Computed values

La2Pt5Si2 [P4/mmm] was studied in SevenNet-0 (machine-learned potential), where its mean atomic volume equals 19 A^3/atom.

B2 IrAl [No. 221] ((111) biaxial strain, ε = +1.5%) was studied in r2SCAN+rVV10, where its mean atomic volume equals 14 A^3/atom.

Ag2CeN2 [No. 164] was studied in DFT-r2SCAN, where its mean atomic volume equals 15 A^3/atom.

Within PBEsol+SOC, ScIrCoGe [F-43m] (on the lattice of ScIrCoSn) is found to have a total magnetic moment per atom of 0.3 μB per atom.